{"formula": "cluster of 6 In atoms on Ir(111)", "case": "lowest flat-lying form", "xc": "r2SCAN+rVV10", "minimum intra-cluster In-In bond length [Å]": 2.99, "shortest distance to a surface Ir atom [Å]": 2.68, "net Bader charge of the cluster [e]": 2.45, "m_s of the cluster (Hirshfeld, net) [μ_B]": 0.0, "metal–support adhesion energy of the whole cluster, with the free cluster held in its adsorbed shape (positive if bound) [eV]": 14.09}